First-principles data

Crystal & Theory & Remark & Migration barrier of the pair of substitutional S and a vacancy on Au sites (along [001]) [eV] & Migration barrier of the S interstitial or interstitialcy (along [001]) [eV] & Migration barrier of the S interstitial or interstitialcy (along [1-30]) [eV] \\
\hline
intergranular diffusion of S along the Σ5 (310)[001] symmetrical tilt boundary in fcc Au & PBEsol & the same calculation in r2SCAN missed its lab check & 0.57 & 0.11 & 0.65 \\